Compound; Symmetry; Method; Remark; Result
Zn₂PtO₄; No. 95; DFT (r2SCAN); -; "ω_max 659 cm⁻¹; highest zone-center longitudinal optical phonon frequency 656 cm⁻¹; average phonon frequency ⟨ω⟩ 354 cm⁻¹; Debye temperature from the mean lattice vibrational frequency 680 K; largest phonon band gap 19 cm⁻¹; ZPVE 65.9 meV per atom"
BaSr₂In₆O₁₂; No. 174; DFT (r2SCAN); -; "ω_max 597 cm⁻¹; highest zone-center longitudinal optical phonon frequency 595 cm⁻¹; average phonon frequency ⟨ω⟩ 291 cm⁻¹; Debye temperature from the mean lattice vibrational frequency 559 K; largest phonon band gap 0 cm⁻¹; ZPVE 54.2 meV per atom"
Zn₂Sn₃O₈; No. 186; DFT (r2SCAN); -; "ω_max 671 cm⁻¹; average phonon frequency ⟨ω⟩ 355 cm⁻¹; Debye temperature from the mean lattice vibrational frequency 681 K; largest phonon band gap 18 cm⁻¹; ZPVE 66.0 meV per atom; specific heat at constant volume at 298 K 0.404 J/g·K"
ordered Hg₀.₅Zn₀.₅Se; No. 31; r2SCAN+rVV10; -; "ω_max 229 cm⁻¹; highest zone-center longitudinal optical phonon frequency 229 cm⁻¹; average phonon frequency ⟨ω⟩ 127 cm⁻¹; Debye temperature from the mean lattice vibrational frequency 243 K; largest phonon band gap 0 cm⁻¹; ZPVE 23.6 meV per atom"
η-Mo₄Co₂C; -; DFT (r2SCAN); -; "ω_max 665 cm⁻¹; average phonon frequency ⟨ω⟩ 249 cm⁻¹; Debye temperature from the mean lattice vibrational frequency 477 K; largest phonon band gap 286 cm⁻¹; ZPVE 46.2 meV per atom; specific heat at constant volume at 298 K 0.295 J/g·K"
MoSeCl₃; No. 15; r2SCAN+U+rVV10; -; "ω_max 358 cm⁻¹; highest zone-center longitudinal optical phonon frequency 358 cm⁻¹; average phonon frequency ⟨ω⟩ 186 cm⁻¹; Debye temperature from the mean lattice vibrational frequency 357 K; largest phonon band gap 27 cm⁻¹; ZPVE 34.6 meV per atom"
KCoO₂; No. 129; r2SCAN+U; -; "ω_max 786 cm⁻¹; highest zone-center longitudinal optical phonon frequency 782 cm⁻¹; average phonon frequency ⟨ω⟩ 296 cm⁻¹; Debye temperature from the mean lattice vibrational frequency 568 K; largest phonon band gap 140 cm⁻¹; ZPVE 55.1 meV per atom"
Al₈C₃N₄; No. 166; DFT (r2SCAN); -; "ω_max 899 cm⁻¹; average phonon frequency ⟨ω⟩ 492 cm⁻¹; Debye temperature from the mean lattice vibrational frequency 944 K; largest phonon band gap 0 cm⁻¹; ZPVE 91.5 meV per atom; specific heat at constant volume at 298 K 0.776 J/g·K"
BaAg2O4; I41/a; DFT (r2SCAN); -; "ω_max 636 cm⁻¹; highest zone-center longitudinal optical phonon frequency 636 cm⁻¹; average phonon frequency ⟨ω⟩ 304 cm⁻¹; Debye temperature from the mean lattice vibrational frequency 583 K; largest phonon band gap 83 cm⁻¹; ZPVE 56.5 meV per atom"
Cu₃(SeO₃)₂F₂; No. 12; r2SCAN+rVV10; -; "ω_max 871 cm⁻¹; highest zone-center longitudinal optical phonon frequency 858 cm⁻¹; average phonon frequency ⟨ω⟩ 326 cm⁻¹; Debye temperature from the mean lattice vibrational frequency 626 K; largest phonon band gap 61 cm⁻¹; ZPVE 60.7 meV per atom"
Hf₆Co₂₃; No. 225; DFT (r2SCAN); -; "ω_max 329 cm⁻¹; average phonon frequency ⟨ω⟩ 193 cm⁻¹; Debye temperature from the mean lattice vibrational frequency 370 K; largest phonon band gap 6 cm⁻¹; ZPVE 35.9 meV per atom; specific heat at constant volume at 298 K 0.275 J/g·K"
CrVS₄; No. 187; r2SCAN+rVV10; may be too low, without LO-TO splitting; ω_max 452 cm⁻¹
half-Heusler LiCdAs; F-43m; DFT (r2SCAN); -; "ω_max 309 cm⁻¹; highest zone-center longitudinal optical phonon frequency 294 cm⁻¹; average phonon frequency ⟨ω⟩ 170 cm⁻¹; Debye temperature from the mean lattice vibrational frequency 327 K; largest phonon band gap 76 cm⁻¹; ZPVE 31.7 meV per atom"
Pr₂MgNi₂; No. 127; DFT (r2SCAN); -; "ω_max 217 cm⁻¹; average phonon frequency ⟨ω⟩ 118 cm⁻¹; Debye temperature from the mean lattice vibrational frequency 225 K; largest phonon band gap 20 cm⁻¹; ZPVE 21.9 meV per atom; specific heat at constant volume at 298 K 0.285 J/g·K"
K2MgSnTe4; I-42m; r2SCAN+rVV10; -; "ω_max 274 cm⁻¹; highest zone-center longitudinal optical phonon frequency 274 cm⁻¹; average phonon frequency ⟨ω⟩ 113 cm⁻¹; Debye temperature from the mean lattice vibrational frequency 216 K; largest phonon band gap 33 cm⁻¹; ZPVE 20.9 meV per atom"
Mg14CoVO16; P4/mmm; r2SCAN+U; -; "ω_max 692 cm⁻¹; highest zone-center longitudinal optical phonon frequency 686 cm⁻¹; average phonon frequency ⟨ω⟩ 390 cm⁻¹; Debye temperature from the mean lattice vibrational frequency 748 K; largest phonon band gap 0 cm⁻¹; ZPVE 72.5 meV per atom"